Computed values

Task: estimate the r²SCAN+rVV10 result for a surface Al atom (bonded to 3 O, and to C of the adsorbate; 0.4 Å above the adsorbate-free surface's top heavy atom) beside intact adsorbed hexafluorobutadiene on clean α-Al2O3(0001) slab (0.73 nm⁻² coverage).
Answer: distance from Al to its nearest bonded O neighbour 1.74 Å, largest bonded Al–O distance 1.76 Å and substrate–adsorbate bond distance d(Al–C) 2.06 Å